DFT results

1. SrCu(SO4)2 (P-1): DFT-r2SCAN CBM effective mass 22.00 m_0
2. Li2NiRh2O6 (C2/m): r²SCAN+U computed VBM-to-CBM gap of the insulating spin channel 2.35 eV
3. ScSbTe3 (Pnma): DFT-r2SCAN r2SCAN band gap without spin-orbit coupling 0.88 eV
4. Sc3Au4Sn4 (Immm): DFT-r2SCAN mean atomic volume 21.7 Å³/atom
5. Yb(H2SO4)2(HSO4)2 (P-1): r²SCAN+rVV10 elastic modulus c45 2.8 GPa, elastic modulus c46 3.4 GPa, elastic modulus c56 -4.4 GPa
6. SmPuN2Br (P21/m): DFT-HSE06 (remark: 4f levels left out) computed energy band gap 1.67 eV
7. Ti4V3Cr5 (Amm2): DFT-r2SCAN (remark: metallic, and in good metals electrons carry most of the heat) Pugh's ratio B/G 3.36, speed of sound (longitudinal) 5.50 km s⁻¹, transverse wave speed cT 2.54 km s⁻¹, average speed of sound 2.86 km s⁻¹, characteristic Debye temperature Θ 355 K, theoretical minimum κL 1.0 W/mK
8. Nb4AuC3 (P63/mmc): DFT-r2SCAN reflectivity (450 nm) 53 %, reflectivity (550 nm) 57 %, reflectivity (633 nm) 61 %, reflectivity (650 nm) 62 %
9. ScNb2Ga4 (I4/mmm): DFT-r2SCAN mean atomic volume 17.3 Å³/atom
10. C4H4N2S2 (P21/c): r²SCAN+rVV10 computed direct band gap 2.58 eV
11. Sr5Al5Si (P-6m2): DFT-r2SCAN plasma energy ħω_p 2.51 eV, rms Fermi velocity ⟨v_F²⟩^(1/2) 4.39 ×10⁵ m/s, ρ·λ 36.0 ×10⁻¹⁶ Ω m², minimum plasma energy ħω_p 2.39 eV, max. plasma freq. 2.57 eV, resistivity scaling figure of merit ρλ for the best axis 34.0 ×10⁻¹⁶ Ω m²
12. NiCuZn4 (C2/m): DFT-r2SCAN elastic modulus c46 -1.5 GPa